[r²SCAN] Pm₂Se₃ (#62): shear modulus μ = 35 GPa, tensile modulus = 91 GPa
[HSE] La2InN (Cmcm): phonon mean free path at 50% cumulative lattice thermal conductivity at 300 K (BTE, HSE06) = 10.7 nm, four-phonon scattering fraction for heat-carrying phonons at 300 K (BTE, HSE06) = 12.1 %
[r²SCAN] (01-11) TiNbAlC surface (#164): surface energy σ = 2.35 J/m^2
[Boltzmann equation in r²SCAN] ZrSnO₄ (#13), temperature: 300: mean κ_lat at T = 300 K obtained by solving the phonon Boltzmann equation with r2SCAN force constants = 12.71 W/m·K, lowest directional κ_L at 300 K (r2SCAN, phonon BTE) = 10.44 W/m·K, highest-to-lowest directional ratio of lattice thermal conductivity κ_l at 300 K obtained by solving the BTE with r2SCAN force constants = 1.39, mean relative phonon linewidth at 300 K (BTE, r2SCAN) = 1.34 %, Wigner coherence term as a fraction of the total lattice thermal conductivity at 300 K (r2SCAN, Boltzmann transport) = 2.99 %
[r²SCAN+rVV10] Ca3MgSe4 (P4/mmm), (110) surface: semilocal ionisation potential IP = E_vac − E_V = 4.93 eV, electron affinity χ from a semilocal functional = 2.48 eV
[HSE] Al₂Te₃ (#9): E_form = -0.57 eV atom⁻¹ [observed: Al2Te3 (phase not stated): formation enthalpy -76.2 kcal/mol (298 K, calorimetry)]
[r²SCAN] NdFeGe₂ (#63), spin-unpolarized: crystallographic density D_x = 7.66 g/cm3, density of states at the Fermi level = 0.935 per eV per atom
[r²SCAN+rVV10] CaIn2P2 (P63/mmc), (20-21) surface (remark: may be polar): surface energy σ = 0.98 J/m^2